{"formula": "polar o-phase (Pca21) HfO2 (101) film with 8 layers of metal ions and vacuum on both sides", "case": "polar axis c, with 1 H2O taken up on each face per 36 Å² cell", "xc": "one-shot HSE06 on r2SCAN+rVV10 orbitals and geometries", "remark": "not checked against measurements", "bulk energy difference ΔE, parent phase minus monoclinic (P21/c) phase [meV per cation]": 71.9}
{"formula": "a free-standing (100) film of 8 cation layers cut from tetragonal (P42/nmc) ZrO2", "case": "indexed on a 3.6 × 3.6 × 5.2 Å cell, with 3 × (O added as a peroxide) on each face per 37 Å² cell", "xc": "r2SCAN+rVV10", "remark": "not checked against measurements", "bulk energy difference ΔE, parent phase minus monoclinic (P21/c) phase [meV per cation]": 60.9}